DFT results

Crystal; Symmetry; Case; Method; Remark; Cell volume per atom [Å³ per atom]
W3NbSe5Te3; P3m1; -; rev-vdW-DF2; -; 23
CrPC; R-3m; -; rev-vdW-DF2; -; 11
RuCoSi4; P4/mmm; -; SevenNet-l3i5 (machine-learned potential); doubtful: it relaxed to a cell whose proportions differ from the given one's by over 8%; 14
Ni3Tl2S2; R-3m; -1.5% biaxial strain in the (10-10) plane; PET-OMAD-S (machine-learned potential); -; 16